Computed values

gas-phase reaction PH2(tBu) → PH3 + Me2C=CH2 by CCSD(T)//PBE0-D3(BJ) (remark: not checked against measurements) => ΔH‡ (298 K), one step 274.1 kJ mol⁻¹
the gas-phase reaction Al(CH3CH(CH2)CH3)2(MeCp) → AlH(CH3CH(CH2)CH3)(MeCp) + CH3C(CH2)CH3 by ωB97M(2)//PBE0-D3(BJ) (remark: the same calculation in ωB97M-V missed its lab check on main-group barriers) => enthalpy of activation at 298 K for a single step 140.8 kJ mol⁻¹
O-transfer channel of the gas-phase MoCl4 + N2O reaction leading to MoOCl4 + N2 by PW6B95-D3(BJ)//ωB97X-D3(BJ) (remark: the same calculation in ωB97M-V missed its lab check on activation energies) => Δ‡H at 298 K (triplet PES, referenced to separated reactants) 139.1 kJ mol⁻¹
gas-phase reaction Hf(CH3O)(MeCp)2(CH3) + cyclo[NHSiH2NHSiH2] → Hf(cyclo[NSiH2NHSiH2])(CH3O)(MeCp)2 + CH4, second reactant: a molecular model of a silazane ring of two Si; surface modeled: silicon nitride by PW6B95-D3(BJ)//ωB97X-D3(BJ) (remark: not checked against measurements; a structure keeps a stray imaginary mode) => enthalpy barrier at 298 K with respect to the free reactants on the singlet potential energy surface 51.9 kJ mol⁻¹
abstraction TaBr5(g) + CH3(g) → TaBr4(g) + CH3Br(g) by PW6B95-D3(BJ)//ωB97X-D3(BJ) (remark: the same calculation in ωB97M-V missed its lab check on activation energies; strong spin-orbit coupling is left out) => ΔH‡(298 K) relative to separated reactants on the doublet surface 11.3 kJ mol⁻¹
gas-phase reaction BiH2(iBu) → BiH3 + Me2C=CH2 by r²SCAN-D4//PBE0-D3(BJ) (remark: not checked against measurements; a lower saddle may have been missed) => ΔH‡ (298 K), one step 190.2 kJ mol⁻¹
gas-phase reaction Ti(OiPr)4 + H2 → TiH(OiPr)3 + iPrOH by ωB97M-V//PBE0-D3(BJ) (remark: not checked against measurements) => enthalpy of activation at 298 K (one step, relative to separated reactants) 145.2 kJ mol⁻¹, one-step Gibbs activation energy at 298 K and 1 bar with respect to the free reactants 180 kJ mol⁻¹, one-step Gibbs activation energy at 500 K and 1 bar with respect to the free reactants 204 kJ mol⁻¹, one-step Gibbs activation energy at 700 K and 1 bar with respect to the free reactants 228 kJ mol⁻¹
gas-phase reaction La(nPr)3 → LaH(nPr)2 + propene by ωB97M(2)//PBE0-D3(BJ) (remark: not checked against measurements; the saddle lies below the separated products) => ΔH‡ (298 K), one step 76.5 kJ mol⁻¹
gas-phase reaction HfCl4 + Si(CH3)(OSiH3)3 → Hf(CH3)Cl3 + SiCl(OSiH3)3, second reactant: a molecular model of a methyl; surface modeled: a low-k organosilicate by PW6B95-D3(BJ)//ωB97X-D3(BJ) (remark: not checked against measurements; another of the model's groups binds in the highest saddle, which may lie too low) => enthalpy barrier at 298 K with respect to the free reactants on the singlet potential energy surface 113.6 kJ mol⁻¹
the gas-phase reaction BiEt3 → BiHEt2 + C2H4 by ωB97M(2)//PBE0-D3(BJ) (remark: not checked against measurements) => ΔH‡ (298 K), one step 235.2 kJ mol⁻¹
gas-phase reaction Zn(NHtBu)2 → Zn(NH2)(NHtBu) + Me2C=CH2 by ωB97M(2)//PBE0-D3(BJ) (remark: not checked against measurements) => ΔH‡ (298 K), one step 274.8 kJ mol⁻¹
gas-phase reaction Hf(CH3O)(MeCp)2(CH3) + Si(OH)(NH2)3 → Hf(OSi(NH2)3)(CH3O)(MeCp)(CH3) + MeCpH, second reactant: a molecular model of a silanol on nitride; surface modeled: silicon nitride; MeCpH: 1-methylcyclopentadiene by ωB97M-V//ωB97X-D3(BJ) (remark: not checked against measurements) => enthalpy barrier at 298 K with respect to the free reactants on the singlet potential energy surface 44.0 kJ mol⁻¹
protonolysis reaction Co(CH2CHCH2)(CO)3(g) + N2H4(g) → Co(NH2NH)(CO)3(g) + CH3CHCH2(g) by PBE0-D3(BJ)//ωB97X-D3(BJ) (remark: the same calculation in ωB97M-V missed its lab check on activation energies) => enthalpy barrier at 298 K with respect to the free reactants on the singlet potential energy surface 81.7 kJ mol⁻¹
gas-phase reaction SiMe(NMe2)3 + H2O → SiMe(NMe2)2(OH) + HNMe2 by ωB97M(2)//PBE0-D3(BJ) (remark: not checked against measurements; the barrier from the reactants' complex may be much higher) => enthalpy of activation at 298 K (one step, relative to separated reactants) 91.5 kJ mol⁻¹
the gas-phase protolysis TaCl5 + H2O2 → Ta(OOH)Cl4 + HCl by r²SCAN-D4//ωB97X-D3(BJ) (remark: the same calculation in ωB97M-V missed its lab check on activation energies) => enthalpy barrier at 298 K with respect to the free reactants on the singlet potential energy surface -4.4 kJ mol⁻¹
homogeneous gas-phase silylation step MoO2Cl2 + SiH4 → MoO2(SiH3)Cl + HCl by CCSD(T)//ωB97X-D3(BJ) (remark: not checked against measurements; its basis overbinds saddles with such heavy atoms, so the barrier is probably too low) => enthalpy barrier at 298 K with respect to the free reactants on the singlet potential energy surface 161.5 kJ mol⁻¹